Calculated properties

Calculations on tetragonal Cd3O5Si (space group P4/nmm, tetragonal) with r²SCAN yield a density of 6.35 g cm⁻³, a decomposition energy ΔEd (compound minus competing phases) of 1 meV atom⁻¹ and a cohesive energy Ec of 4.32 eV per atom. Calculations on triclinic F7O5V4 (space group P1, triclinic) with r2SCAN+U yield a density of 3.51 g cm⁻³ and a decomposition energy ΔEd (compound minus competing phases) of 3 meV atom⁻¹. With r²SCAN, we obtain for beta-Al2O5Ti (space group Cmcm, orthorhombic) a density of 3.72 g cm⁻³, a decomposition energy ΔEd (compound minus competing phases) of 23 meV atom⁻¹ and a cohesive energy Ec of 6.55 eV per atom. As measured, it has a density of 3.67 g/cm³ (orthorhombic, 298 K). Calculations on orthorhombic CoMnSi (space group Pnma, orthorhombic) with r²SCAN yield a density of 6.55 g cm⁻³, a decomposition energy ΔEd (compound minus competing phases) of -11 meV atom⁻¹, a cohesive energy Ec of 4.67 eV per atom and a DOS at the Fermi level of 0.21 per eV per atom.